Computed values

| compound | space group | functional | density [g/cm^3] | nearest-neighbor distance averaged over all atoms [angstrom] | cell parameter a [angstrom] | average distance from the Ti site to its 6 nearest neighbors [angstrom] |
|---|---|---|---|---|---|---|
| NaBaTiBiO6 | #216 | r²SCAN | 6.424 | 2.154 | 8.095 | 1.961 |